Calculated properties

compound	space group	system	functional	remark	direct multiphonon capture cross-section at 300 K (electron capture at charge -1) [cm²]	direct multiphonon capture cross-section at 150 K (electron capture at charge -1) [cm²]	direct multiphonon capture cross-section at 450 K (electron capture at charge -1) [cm²]	direct multiphonon capture coefficient at 300 K (electron capture at charge -1) [cm³/s]	activation energy of the capture cross-section near 300 K (electron capture at charge -1) [eV]
wurtzite GaN	P63mc	vacancy of Ga next to interstitial F, net spin 1 μB at charge -1 and 0 μB at charge -2	HSE06 + one-dimensional multiphonon theory	the carrier changes its orbital on the way; such values missed their lab check badly, and real capture can be far faster	6.8e-19	9.7e-20	2.2e-18	1.8e-11	0.08